First-principles data

We ran HSE06 on a neutral molybdenum vacancy in molybdenum tetrabromide (MoBr4) [C2/m] (30 atoms per supercell) (remark: doubtful: the cell, or its vacuum, may be too small for this result) and found that its theoretical maximum gap around the Fermi energy is 0.620 eV, its theoretical occupied-unoccupied gap is 0.620 eV, its cell spin magnetic moment is 4 μB and its max. atomic spin moment ms is 1.047 μB.
When Ir8Pt [I4/mmm] is calculated with SevenNet-l3i5 (machine-learned potential), the volume is 15 Å³/atom.
When Sr4CdInSi2 [Pmm2] is calculated with r2SCAN, the volume is 32 Å³/atom.
When a zinc-for-indium substitution (next to 5 Ca, 3 In, 3 Pt and 1 Sn) in Ca2Pt2In3Sn [Cm] (Zn doping level: 16.7%) is calculated with HSE12s, the N(E) within ~0.4 eV of EF is 0.322 states/eV per atom.
We ran PBEsol on a platinum-for-iron substitution (site 1 of 4) in Fe13Ge3 [Pm-3m] (on 1 of 26 sublattice sites) and found that its substitutional energy is 0.5 eV.
We ran PBEsol on a neutral V vacancy in VO [P4/nmm] (32-atom cell) and found that its N(E) within ~0.4 eV of EF is 0.541 states/eV per atom, its spin polarization around the Fermi energy is 4.76 %, its cell spin magnetic moment is 2.182 μB and its max. atomic spin moment ms is 1.564 μB.
When an antimony-for-tantalum substitution in tantalum tetrachloride (TaCl4) [C2/m] (on 1 of 12 sublattice sites) is calculated with LDA (remark: doubtful: it includes the strain energy of another functional's geometry), the substitutional energy is 3.2 eV.
When the (100) surface plane of Sb4Se3Te3 [Immm] (8.5 Å thick film) is calculated with BLYP (remark: doubtful), the work function Φ is 4.3 eV.
We ran MACE-MPA-0 (machine-learned potential) on the (010) surface plane of HgZnSeTe [Pmn2_1] (8.7 Å thick film) and found that its surface formation energy is 0.1 J m-2.
When the (010) surface plane of Ag5Cu4 [Fmmm] (8.1 Å thick film) is calculated with optB88-vdW (remark: doubtful: it includes the strain energy of another functional's geometry), the surface formation energy is 1.4 J m-2.
We ran HSE06 on the (110) surface of Rb2LaOsO6 [Fm-3m] (9.0 Å film) and found that its work function Φ is 3.7 eV.
We ran HSE06 on a neutral arsenic vacancy in Ba4AsSe2 [P2_1/m] (relative to the pure elements, supercell of 28 atoms) (remark: doubtful: it includes the strain energy of another functional's geometry) and found that its formation energy is 3.7 eV.
We ran PBEsol on ScPdCu [Cmcm] and found that its compression modulus is 128 GPa.
We ran SevenNet-l3i5 (machine-learned potential) on Sc2IrAgAl4 [Pm] and found that its volume is 18 Å³/atom.
We ran r2SCAN on a neutral Te-on-Cd antisite (site 3 of 4) in Cd2Zn2Se3Te [Pm] (32-atom cell, from the pure elements) and found that its formation energy is 3.3 eV.
When TaW3 [P4/mmm] is calculated with HSEsol, the N(E) within ~0.4 eV of EF is 0.329 states/eV per atom.
When an arsenic-for-palladium substitution (4-fold site) in palladium silicide (Pd2Si) [P31m] (on 1 of 18 sublattice sites) is calculated with r2SCAN+SOC, the substitutional energy is 3.3 eV.
We ran PBEsol on the (10-10) surface plane of Nb2Co3Ge [P6_3/mmc] (12.6 Å thick film) and found that its surface formation energy is 3.1 J m-2.
We ran mBEEF on a sheet of Hf3S2Se2Te2 [C2] (layer count 2) and found that its theoretical band-gap energy is 0.6 eV.
We ran r2SCAN on a neutral O interstitial in La2Ir4CuSi3 [P-4m2] (30-atom cell) and found that its N(E) within ~0.4 eV of EF is 0.431 states/eV per atom.
When SrPb2Te3 [C2/m] is calculated with PBEsol, the volume is 34 Å³/atom.
We ran r2SCAN on the (001) surface plane of SrCuInS3 [P2_1/m] (8.1 Å thick film) and found that its CBM depth below vacuum is 4.1 eV.
We ran r2SCAN+D3(BJ)-ATM on a strontium-for-niobium substitution in A15 Nb3Pt [Pm-3n] (on 1 of 24 sublattice sites) and found that its N(E) within ~0.4 eV of EF is 0.911 states/eV per atom.
When PtPd2Ag3 [P-3m1] is calculated with r2SCAN-L, the N(E) within ~0.4 eV of EF is 0.652 states/eV per atom.
We ran optB88-vdW on the neutral iridium self-interstitial in Ti6Ir5 [Cmmm] (33-atom supercell, Ir-rich conditions) (remark: doubtful: it includes the strain energy of another functional's geometry) and found that its formation energy is -1.6 eV.
When face-centered tetragonal indium is calculated with r2SCAN-L, the N(E) within ~0.4 eV of EF is 0.512 states/eV per atom.
When an aluminum-for-tin substitution in SnGeN2 [Ima2] (on 1 of 8 sublattice sites) is calculated with MS0, the theoretical occupied-unoccupied gap is 0.000 eV.
When Fe3Ni2Pd3 [Cmmm] is calculated with PET-OMat-S (machine-learned potential), the Voigt–Reuss–Hill shear modulus is 71.89 GPa, the VRH-averaged elastic modulus E is 183.8 GPa, the highest phonon frequency at q = 0 for the cell used in the calculation is 242.7 cm^-1, the ΔH_mix relative to Fe3Pd5 (Cmmm) and Fe3Ni5 (Cmmm) is 25.02 meV/atom, the Poisson's ratio (Hill) is 0.278 and the polycrystalline longitudinal sound velocity is 4.932 km s⁻¹.
We ran r2SCAN on a neutral barium vacancy in Ba2TiRuO6 [I4/mmm] (relative to the pure elements, supercell of 30 atoms) and found that its formation energy is 7.0 eV.
When the (010) surface plane of InGa3AlSb5 [Cm] (8.8 Å thick film) is calculated with BLYP, the CBM depth below vacuum is 3.5 eV.
We ran PBEsol on PbSiC2 [Amm2] and found that its N(E) within ~0.4 eV of EF is 0.270 states/eV per atom.
When ScAg3AsPO8 [Cm] is calculated with r2SCAN, the volume is 13 Å³/atom.